Calculated properties

Compound; System; Theory; Remark; Result
NH-terminated TiN(111) (1 ML of NH on the sites of the next N layer); "surface N atom (bonded to H and 3 Ti, and to Al of the adsorbate; donating an H bond to N; 0.2 Å above the adsorbate-free surface's top heavy atom) beside intact adsorbed AlMe2(OiPr), coverage 1.08 per nm²"; r²SCAN+rVV10; an idealized termination; "bond length N-H 1.04 Å; shortest bond length N-Ti 2.11 Å; longest bond length N-Ti 2.25 Å; bond length N-Al (to the adsorbate) 1.98 Å; hydrogen-bond length from H to its acceptor (donated to N) 2.11 Å"
(10-10) face of beta-Si3N4 bearing 4.5 NH2 and 4.5 NH species per square nanometre; "surface N atom (bonded to 2 H and Si, and to Al of the adsorbate; donating 2 H bonds to N; 0.1 Å above the adsorbate-free surface's top heavy atom) beside intact adsorbed AlMe2Cl, coverage 0.76 per nm²"; r²SCAN+rVV10; -; "bond length N-H 1.03 Å; bond length N-Si 1.79 Å; bond length N-Al (to the adsorbate) 1.99 Å; shortest hydrogen-bond length from H to its acceptor (donated to N) 1.93 Å"